DFT results

* Zr5CN4 (space group No. 166), point defect Hf_Zr (site 3 of 3), 5% Hf-doped: DFT (PBEsol) electronic density of states near the Fermi level (within about 0.4 eV) 0.292 states/eV per atom
* In2Ga2P3Bi (space group No. 8): DFT (PBEsol) electronic density of states near the Fermi level (within about 0.4 eV) 0.106 states/eV per atom
* Fe3Co2Ni (space group No. 123), point defect Fe_Co^0, periodic cell with 24 atoms: DFT-LDA electronic density of states near the Fermi level (within about 0.4 eV) 1.194 states/eV per atom, spin polarisation in the vicinity of the Fermi level -50.54 %, total spin magnetic moment of the cell 47.24 μB, maximum atom-resolved spin moment 2.536 μB
* SrPt2 (space group Fd-3m), neutral H interstitial, 24-atom cell: DFT (r2SCAN) electronic density of states near the Fermi level (within about 0.4 eV) 0.507 states/eV per atom
* Si4Ge3C (space group No. 215), point defect Mg_Si, 1-in-16 replacement: DFT (PBE) electronic density of states near the Fermi level (within about 0.4 eV) 0.202 states/eV per atom
* Si5C3Ge2 (space group No. 8): r2SCAN+rVV10 electronic density of states near the Fermi level (within about 0.4 eV) 0.155 states/eV per atom
* AuSn4 (space group No. 15): DFT-LDA electronic density of states near the Fermi level (within about 0.4 eV) 0.412 states/eV per atom
* Zr6AlSn (space group No. 200), point defect Zr_Sn^0, periodic cell with 32 atoms: DFT-LDA electronic density of states near the Fermi level (within about 0.4 eV) 1.168 states/eV per atom
* Ti2TaNbC4 (space group No. 160): DFT (PBEsol) electronic density of states near the Fermi level (within about 0.4 eV) 0.296 states/eV per atom
* HfTiVN3 (space group P3m1), neutral Ti vacancy, 24-atom cell: optB88-vdW electronic density of states near the Fermi level (within about 0.4 eV) 0.416 states/eV per atom
* Sn2GeSi (space group No. 156): rSCAN electronic density of states near the Fermi level (within about 0.4 eV) 0.122 states/eV per atom
* TaMo3S4Se4 (space group No. 156), point defect As_Se (site 2 of 4), 25% As-doped: DFT-LDA (remark: doubtful: the average over energy may be far from the value at the Fermi level itself, and can even change the other way) electronic density of states near the Fermi level (within about 0.4 eV) 0.409 states/eV per atom
* HfTiRuN3 (space group No. 156): DFT (PBEsol) electronic density of states near the Fermi level (within about 0.4 eV) 0.363 states/eV per atom
* WMo5 (space group No. 10): DFT (r2SCAN) electronic density of states near the Fermi level (within about 0.4 eV) 0.558 states/eV per atom
* Nb2WMoS8 (space group No. 25), point defect Ta_Mo, 1-in-4 replacement: GFN1-xTB (tight binding) electronic density of states near the Fermi level (within about 0.4 eV) 0.588 states/eV per atom
* Co3PtGeSi3 (space group No. 146), point defect Co_Pt^0, periodic cell with 32 atoms: DFT (r2SCAN) electronic density of states near the Fermi level (within about 0.4 eV) 0.344 states/eV per atom